Ga4Se5S [Cm] | PET-MAD-S 1.6 (machine-learned potential) | modulus of rigidity (Hill average): 15.11 GPa | polycrystalline Young's modulus (Hill): 37.16 GPa | highest Gamma-point phonon wavenumber of the calculated cell: 339.1 cm^-1 | energy relative to the composition-weighted average of Ga2S3 and Ga2Se3 in their Cm forms: 6.342 meV per atom | polycrystalline Poisson's ratio ν (Hill average): 0.229 | longitudinal wave velocity of the polycrystalline aggregate: 3.161 km/s